According to harmonic transition-state theory on optB88-vdW//rev-vdW-DF2, the reaction chd* → cyclo[CH2CHCHCHCHCH]* + H* on Ir(111) precovered with 1.9 (EtCp) per nm² (1.61 nm² cell, chd: 1,3-cyclohexadiene) (remark: the same calculation in rev-vdW-DF2 missed its lab check on clean surfaces' barriers; may be too fast, as any rise to the separated fragments isn't counted) has a base-10 logarithm of the forward reaction rate constant in s⁻¹ at 200 °C of 7.7, a base-10 logarithm of the forward reaction rate constant in s⁻¹ at 300 °C of 8.7 and a base-10 logarithm of the forward reaction rate constant in s⁻¹ at 400 °C of 9.3.
According to harmonic transition-state theory on RPBE//rev-vdW-DF2, the reaction RuCp2* → Ru(cyclo[CCHCHCHCH])(Cp)* + H* on Ru(10-15) precovered with 8.9 NH per nm² (1.69 nm² cell) (remark: may be too fast, as any rise to the separated fragments isn't counted; the reactant is unbound in this method, so this means little) has a base-10 logarithm of the forward reaction rate constant in s⁻¹ at 200 °C of 4.1, a base-10 logarithm of the forward reaction rate constant in s⁻¹ at 300 °C of 5.6 and a base-10 logarithm of the forward reaction rate constant in s⁻¹ at 400 °C of 6.6.
At the harmonic transition-state theory on r²SCAN+rVV10//rev-vdW-DF2 level, the reaction Al(dmap)Cl2* → Al(dmap)Cl* + Cl* on Al-terminated Ni2Al3(10-11) (dmap: 1-dimethylamino-2-propoxide) (remark: the same calculation in rev-vdW-DF2 missed its lab check on barriers) shows a base-10 logarithm of the forward reaction rate constant in s⁻¹ at 200 °C of 11.8, a base-10 logarithm of the forward reaction rate constant in s⁻¹ at 300 °C of 12.0, a base-10 logarithm of the forward reaction rate constant in s⁻¹ at 400 °C of 12.1, a log10 of the reverse rate constant in s⁻¹ at 300 °C, per site at unit coverages of 8.6 and a base-10 logarithm of the reactive sticking coefficient at 300 °C of 0.0.
According to harmonic transition-state theory on RPBE//rev-vdW-DF2, the conversion of Hf(CH3)2* and H* to Hf(CH3)* and CH4* on the Si-terminated (210) facet of HfSi (unit cell with b < c < a) (remark: the saddle is only one stage's, and another may be higher; a lower minimum lies just before the saddle; DFT didn't follow the whole path) has a log10 of the forward rate constant in site⁻¹ s⁻¹ at 200 °C and unit coverages of 2.8, a log10 of the forward rate constant in site⁻¹ s⁻¹ at 300 °C and unit coverages of 4.6 and a log10 of the forward rate constant in site⁻¹ s⁻¹ at 400 °C and unit coverages of 5.9.
According to harmonic transition-state theory on optB88-vdW//rev-vdW-DF2, the reaction MoO2(acac)2* → MoO(acac)2* + O* on Mo(110) precovered with 14.3 Al per nm² (1.75 nm² cell, acac: acetylacetonate) (remark: the same calculation in rev-vdW-DF2 missed its lab check on clean surfaces' barriers; no saddle, as the path falls straight to the products; may be too fast, as any rise to the separated fragments isn't counted) has a base-10 logarithm of the forward reaction rate constant in s⁻¹ at 200 °C of 11.5, a base-10 logarithm of the forward reaction rate constant in s⁻¹ at 300 °C of 11.8, a base-10 logarithm of the forward reaction rate constant in s⁻¹ at 400 °C of 12.0 and a base-10 logarithm of the reactive sticking coefficient at 300 °C of 0.0.
According to harmonic transition-state theory on rev-vdW-DF2, the reaction Zr(CH3O)(MeCp)2(CH3)* → Zr(cyclo[C(CH2)CHCHCHCH])(CH3O)(MeCp)(CH3)* + H* on Al-terminated D023-ZrAl3(110) (remark: this method missed its lab check on barriers) has a base-10 logarithm of the forward reaction rate constant in s⁻¹ at 200 °C of -2.4, a base-10 logarithm of the forward reaction rate constant in s⁻¹ at 300 °C of 0.2, a base-10 logarithm of the forward reaction rate constant in s⁻¹ at 400 °C of 2.1, a log10 of the reverse rate constant in s⁻¹ at 300 °C, per site at unit coverages of -0.4 and a base-10 logarithm of the reactive sticking coefficient at 300 °C of -9.0.
According to harmonic transition-state theory on RPBE//rev-vdW-DF2, Ni(CH2CHCH2)2* → Ni(CH2CHCH2)(CH2CHCH)* + H* on Ni/Si-terminated NiSi(111) with 2.6 H/nm² preadsorbed (1.16 nm² cell) (remark: the layer rearranges into a higher form than its reference, and a lower one may exist; may be too fast, as any rise to the separated fragments isn't counted) has a base-10 logarithm of the forward reaction rate constant in s⁻¹ at 200 °C of 3.3, a base-10 logarithm of the forward reaction rate constant in s⁻¹ at 300 °C of 4.9, a base-10 logarithm of the forward reaction rate constant in s⁻¹ at 400 °C of 6.0 and a log₁₀ of the reaction probability per gas-surface collision at 300 °C, without blocking by the layer of -8.2.
According to harmonic transition-state theory on rev-vdW-DF2, the reaction Si2H6* → 2 SiH3* on Si-terminated C54-TiSi2(111) precovered with 5.9 I per nm² (1.36 nm² cell) (remark: this method missed its lab check on clean surfaces' barriers; the layer has a lower arrangement that the search missed; the saddle has no imaginary mode on a rigid slab; the surface itself rearranges; the layer rearranges into a higher form than its reference, and a lower one may exist) has a base-10 logarithm of the forward reaction rate constant in s⁻¹ at 200 °C of -3.2, a base-10 logarithm of the forward reaction rate constant in s⁻¹ at 300 °C of -0.9, a base-10 logarithm of the forward reaction rate constant in s⁻¹ at 400 °C of 0.6 and a log₁₀ of the reaction probability per gas-surface collision at 300 °C, without blocking by the layer of -13.0.
According to harmonic transition-state theory on rev-vdW-DF2, the dissociation of adsorbed HCOOH to adsorbed HCOO and H on Rh(111) with 1.3 preadsorbed acetylacetonate ligands per nm² (1.57 nm² cell, acac: acetylacetonate) (remark: this method missed its lab check on clean surfaces' barriers) has a base-10 logarithm of the forward reaction rate constant in s⁻¹ at 200 °C of 10.4, a base-10 logarithm of the forward reaction rate constant in s⁻¹ at 300 °C of 11.0, a base-10 logarithm of the forward reaction rate constant in s⁻¹ at 400 °C of 11.4 and a log10 of the reverse rate constant in s⁻¹ at 300 °C, per site at unit coverages of 5.2.
According to harmonic transition-state theory on r²SCAN+rVV10//rev-vdW-DF2, HCOOH(ads) → COOH(ads) + H(ads) on the Co(0001) surface (remark: the same calculation in rev-vdW-DF2 missed its lab check on barriers; the barrier may be far too high, as the path may not begin at the reactant's lowest pose; the saddle is mainly another motion than the bond's breaking) has a base-10 logarithm of the forward reaction rate constant in s⁻¹ at 200 °C of 9.5, a base-10 logarithm of the forward reaction rate constant in s⁻¹ at 300 °C of 9.9, a base-10 logarithm of the forward reaction rate constant in s⁻¹ at 400 °C of 10.2, a log10 of the reverse rate constant in s⁻¹ at 300 °C, per site at unit coverages of 5.0 and a base-10 logarithm of the reactive sticking coefficient at 300 °C of -0.2.
At the harmonic transition-state theory on rev-vdW-DF2 level, the reaction Mo(C6H6)2* → Mo(cyclo[CCHCHCHCHCH])(C6H6)* + H* on Si-terminated tetragonal MoSi2(112) (remark: this method missed its lab check on barriers; the barrier may be too low, as DFT didn't follow the whole path; the barrier may be far too high, as the top wasn't joined to the reactant; no saddle, as the path falls straight to the products) shows a base-10 logarithm of the forward reaction rate constant in s⁻¹ at 200 °C of 7.8, a base-10 logarithm of the forward reaction rate constant in s⁻¹ at 300 °C of 8.7, a base-10 logarithm of the forward reaction rate constant in s⁻¹ at 400 °C of 9.3, a log10 of the reverse rate constant in s⁻¹ at 300 °C, per site at unit coverages of -10.5 and a base-10 logarithm of the reactive sticking coefficient at 300 °C of -0.3.
At the harmonic transition-state theory on optB88-vdW//rev-vdW-DF2 level, dissociation of adsorbed H2O into OH* and H* on the Ru/Si-terminated (110) surface of CsCl-type RuSi at an O precoverage of 13.4 nm⁻² (0.97 nm² cell) (remark: the same calculation in rev-vdW-DF2 missed its lab check on clean surfaces' barriers; the surface itself rearranges; the layer has a lower arrangement that the search missed; the layer rearranges into a higher form than its reference, and a lower one may exist; may include a further rebuilding of the surface) shows a base-10 logarithm of the forward reaction rate constant in s⁻¹ at 200 °C of 2.7, a base-10 logarithm of the forward reaction rate constant in s⁻¹ at 300 °C of 4.5 and a base-10 logarithm of the forward reaction rate constant in s⁻¹ at 400 °C of 5.7.
At the harmonic transition-state theory on optB88-vdW//rev-vdW-DF2 level, the reaction cyclo[CH2CH2CH2CHCH2CH2CHCH]* → cod* + H* on Al/Cu-terminated η2-CuAl(001) (axes b < c < a) (cod: 1,5-cyclooctadiene) (remark: the same calculation in rev-vdW-DF2 missed its lab check on barriers) shows a base-10 logarithm of the forward reaction rate constant in s⁻¹ at 200 °C of -1.2, a base-10 logarithm of the forward reaction rate constant in s⁻¹ at 300 °C of 1.5, a base-10 logarithm of the forward reaction rate constant in s⁻¹ at 400 °C of 3.4 and a log10 of the reverse rate constant in s⁻¹ at 300 °C, per site at unit coverages of 2.7.
According to harmonic transition-state theory on optB88-vdW//rev-vdW-DF2, the reaction Hf(NH2)I* → Hf(NH2)* + I* on Hf/N-terminated HfN(100) (remark: the same calculation in rev-vdW-DF2 missed its lab check on barriers; close to its periodic image, so may depend on the cell's size; no saddle was found on the path) has a base-10 logarithm of the forward reaction rate constant in s⁻¹ at 200 °C of 4.2, a base-10 logarithm of the forward reaction rate constant in s⁻¹ at 300 °C of 5.9, a base-10 logarithm of the forward reaction rate constant in s⁻¹ at 400 °C of 7.1 and a log10 of the reverse rate constant in s⁻¹ at 300 °C, per site at unit coverages of 13.1.
According to harmonic transition-state theory on optB88-vdW//rev-vdW-DF2, the reaction SiH3CH3* → CH3* + SiH3* on Si-terminated MnP-type RhSi(011) (axes b < a < c) precovered with 20.2 Rh per nm² (1.58 nm² cell) (remark: the same calculation in rev-vdW-DF2 missed its lab check on clean surfaces' barriers; it may split as it lands; the path may rise further; only an estimate, as no saddle converged; further bonds break past the saddle) has a base-10 logarithm of the forward reaction rate constant in s⁻¹ at 200 °C of 12.1, a base-10 logarithm of the forward reaction rate constant in s⁻¹ at 300 °C of 12.1 and a base-10 logarithm of the forward reaction rate constant in s⁻¹ at 400 °C of 12.2.
According to harmonic transition-state theory on r²SCAN+rVV10//rev-vdW-DF2, PtF3(ads) → PtF2(ads) + F(ads) on the Pt(111) surface (remark: the same calculation in rev-vdW-DF2 missed its lab check on barriers) has a base-10 logarithm of the forward reaction rate constant in s⁻¹ at 200 °C of 3.6, a base-10 logarithm of the forward reaction rate constant in s⁻¹ at 300 °C of 5.2, a base-10 logarithm of the forward reaction rate constant in s⁻¹ at 400 °C of 6.3 and a log10 of the reverse rate constant in s⁻¹ at 300 °C, per site at unit coverages of 7.1.